Computed values

Ba5Ta3NbO15 (P3m1)
functional: HSE
remark: doubtful: it includes the strain energy of another functional's geometry
enthalpy of mixing ΔH_mix from the P3̄m1 end members Ba₅Ta₄O₁₅ and Ba₅Nb₄O₁₅: -5.108 meV/atom